1. AgInSn [R3m], (11-20) surface, 6.7 Å film: MACE-MPA-0 (machine-learned potential) E_surf 0.33 J/m2
2. Y4PtIn3 [P4/mmm], (110) surface, 7.5 Å film: PET-OMAD-S (machine-learned potential) E_surf 0.92 J/m2
3. (1 1 0) VW surface [No. 129], 8.7 Å slab: HSE06 (remark: doubtful: it includes the strain energy of another functional's geometry) E_surf 3.23 J/m2
4. Zr3IrRh2Zn3 [P-62m], (10-10) surface, 12.6 Å film: HSE06 (remark: doubtful: it includes the strain energy of another functional's geometry) E_surf 1.85 J/m2
5. (1 0 0) FePt2Ga surface [No. 139], 3.9 Å slab: MACE-MPA-0 (machine-learned potential) E_surf 1.53 J/m2
6. (1 0 0) Ni3Sb surface [No. 139], 3.7 Å slab: PET-OMat-S (machine-learned potential) E_surf 1.54 J/m2
7. (1 0 0) SrPdSi3 surface [No. 107], 6.4 Å slab: HSE06 (remark: doubtful: it includes the strain energy of another functional's geometry) E_surf 0.91 J/m2
8. (1 0 0) KHSe3 surface [No. 2], 18.9 Å slab: HSE06 (remark: doubtful: it includes the strain energy of another functional's geometry) E_surf 0.10 J/m2
9. RbBaHgBi [F-43m], (110) surface, 8.9 Å film: MS-PBEl (remark: doubtful: it includes the strain energy of another functional's geometry) E_surf 0.25 J/m2
10. (0 1 0) Sc5HfN6 surface [No. 12], 4.7 Å slab: r²SCAN E_surf 3.13 J/m2
11. (11-20) TiTa2Ru4Al surface [No. 166], 4.3 Å slab: HSE06 (remark: doubtful: it includes the strain energy of another functional's geometry) E_surf 2.71 J/m2
12. (1 0 0) YZnNiGe2 surface [No. 119], 6.0 Å slab: r²SCAN E_surf 1.40 J/m2
13. Au2Cu3InSn6 [R-3], (11-20) surface, 7.5 Å film: GGA-PBEsol E_surf 0.72 J/m2
14. ScPdCu [Cmcm], (100) surface, 4.2 Å film: r2SCAN+D3(BJ)-ATM E_surf 1.72 J/m2
15. (1 0 0) PtCu3 surface [No. 139], 9.3 Å slab: GGA-PBEsol E_surf 2.01 J/m2
16. (10-10) Hf3Ir3GaGe2 surface [No. 189], 11.3 Å slab: r²SCAN E_surf 2.58 J/m2
17. SrSnS3 [R-3], (11-20) surface, 6.8 Å film: r2SCAN+rVV10 E_surf 0.44 J/m2
18. (0 1 0) In3GaNAs3 surface [No. 8], 4.0 Å slab: GGA-PBEsol E_surf 0.40 J/m2
19. In3BiSe [P21/m], (001) surface, 9.6 Å film: HSE06 (remark: doubtful: it includes the strain energy of another functional's geometry) E_surf 0.38 J/m2
20. IrCu [P4/nmm], (101) surface, 10.1 Å film: PET-OMat-S (machine-learned potential) E_surf 2.07 J/m2
21. BaPdAlSi2 [I-4m2], (100) surface, 8.6 Å film: r²SCAN E_surf 0.91 J/m2
22. (1 0 0) antiperovskite Cr3NAs surface, 7.9 Å slab: GGA-PBEsol (remark: doubtful: the cells may be in different spin or electronic states, so their differences needn't come from the stated change) E_surf 2.03 J/m2
23. (10-11) PdAu2 surface [No. 166], 8.6 Å slab: HSE06 (remark: doubtful: it includes the strain energy of another functional's geometry) E_surf 1.26 J/m2
24. MnB (manganese monoboride) [No. 63], (0 0 1) surface, 13.2 Å slab: PET-OMat-S (machine-learned potential) E_surf 3.13 J/m2